First-principles data

θ-Al2Cu(100) surface, top layer Cu, then Al | r²SCAN | vacuum work function: 4.32 eV
Bi2Pd2Sr(001) surface [P2_1/m], top layer half a plane of Sr, then Bi | r2SCAN+rVV10 | vacuum work function: 2.39 eV
C15 Pt2Eu(110) surface, top layer half a plane of Pt, then EuPt | r²SCAN | vacuum work function: 3.85 eV
MAX-phase GaCr2N(10-11) surface, top layer Ga, then Cr and N | r²SCAN | vacuum work function: 4.39 eV
CoFe2Ge(111) surface [F-43m], top layer half a plane of Fe, then Fe and Co | r²SCAN | vacuum work function: 4.05 eV
GaPt5Ti(101) surface [P4/mmm], top layer half a plane of Pt, then Pt and Pt | r²SCAN | vacuum work function: 4.96 eV
Ga4YLi(10-11) surface [P-6m2], top layer Li, then Ga | r²SCAN | vacuum work function: 3.35 eV
Bi6LaCa(100) surface [P4/mmm], top layer half a plane of Bi, then CaLaBi2 | r2SCAN+rVV10 | vacuum work function: 4.06 eV
PtCaSb(101) surface [Pnma], top layer Ca, then PtCaSb | r²SCAN | vacuum work function: 3.13 eV
ZrNiAl-type AlPdY(0001) surface, top layer Y3Pd, then Pd2Al3 | r²SCAN | vacuum work function: 3.43 eV
A15 IrTi3(100) surface [Pm-3n], top layer Ti, then Ti2Ir | r²SCAN | vacuum work function: 3.47 eV
Ga4Zn3PdSr2(100) surface [P-4m2], top layer SrPdZnGa2, then SrZn2Ga2 | r²SCAN | vacuum work function: 3.75 eV